Crystal, Symmetry, Case, Theory, Remark, Result
PtPdNi₂Si₄, Pm, -, LDA, -, electronic density of states near the Fermi level (within about 0.2 eV) 0.314 states/eV per atom
D019 MoRh3, P63/mmc, -, PBE, -, electronic density of states near the Fermi level (within about 0.2 eV) 0.846 states/eV per atom
NiAuIn, P63/mmc, -, r²SCAN+rVV10, -, electronic density of states near the Fermi level (within about 0.2 eV) 0.545 states/eV per atom
Ta₃W₂N₅, Amm2, -, rSCAN, -, electronic density of states near the Fermi level (within about 0.2 eV) 0.344 states/eV per atom
Fe₂PBi, P-6m2, at 5 GPa, PBE, -, electronic density of states near the Fermi level (within about 0.2 eV) 1.065 states/eV per atom; average Fermi velocity 2.208 10⁵ m/s; spin polarization P close to the Fermi level -64.66 %; maximum local spin moment 1.007 μ_B
NbWSe4, P-6m2, "-4.5% uniaxial strain along [1-100], other dimensions held", rVV10, -, electronic density of states near the Fermi level (within about 0.2 eV) 0.502 states/eV per atom; E_strained − E_unstrained 22.69 meV atom⁻¹; uniaxial stress (tension positive) -7.518 GPa
Sn₂WCrS₈, -, "isolated sheet, both in-plane lattice constants changed by +4.5%", r2SCAN, "doubtful: the average over energy may be far from the value at the Fermi level itself, and can even change the other way", electronic density of states near the Fermi level (within about 0.2 eV) 0.324 states/eV per atom
Pt2SSe2Te, P3m1, -, PBE+D3(BJ), -, electronic density of states near the Fermi level (within about 0.2 eV) 0.528 states/eV per atom
RhNiAl₂, P4/mmm, "(001) biaxial strain, ε = -1.2%", PBEsol, -, electronic density of states near the Fermi level (within about 0.2 eV) 0.389 states/eV per atom; average Fermi velocity 5.079 10⁵ m/s; E_strained − E_unstrained 2.022 meV atom⁻¹; average in-plane stress (tensile positive) -2.367 GPa
AgTlSe2, I-4m2, -, r²SCAN+rVV10, -, electronic density of states near the Fermi level (within about 0.2 eV) 0.587 states/eV per atom; average Fermi velocity 5.382 10⁵ m/s
SnMoSe₄, P2/m, -, LDA, -, electronic density of states near the Fermi level (within about 0.2 eV) 0.582 states/eV per atom
Cd₂AsCl, R-3m, at 4 GPa, PBE, -, electronic density of states near the Fermi level (within about 0.2 eV) 0.202 states/eV per atom; average Fermi velocity 6.030 10⁵ m/s
WPt₂S₆, -, isolated sheet, PBE, -, electronic density of states near the Fermi level (within about 0.2 eV) 0.624 states/eV per atom
Ti2SSe2Te, -, sheet, PBE, -, electronic density of states near the Fermi level (within about 0.2 eV) 0.318 states/eV per atom
IrCuAl₂, P4/mmm, -, vdW-DF, -, electronic density of states near the Fermi level (within about 0.2 eV) 0.269 states/eV per atom; average Fermi velocity 7.133 10⁵ m/s
TaPtTe₄, P2/m, -, optB88-vdW, -, electronic density of states near the Fermi level (within about 0.2 eV) 0.602 states/eV per atom